Calculated properties

Task: estimate the HSE06 (relaxed in HSE06) + transition-state theory with r2SCAN prefactors result for missing oxygen atom in an amorphous InGaZnO<sub>4</sub> network quenched at 270 K/ps (S6 (168-atom structural model)) (remark: a learned potential made the glass; not checked against measurements).
Answer: base-10 logarithm of the defect diffusivity in cm²/s at 100 °C in the +2 charge state -17.9, base-10 logarithm of the defect diffusivity in cm²/s at 200 °C in the +2 charge state -14.3, base-10 logarithm of the defect diffusivity in cm²/s at 300 °C in the +2 charge state -12.1 and base-10 logarithm of the defect diffusivity in cm²/s at 400 °C in the +2 charge state -10.5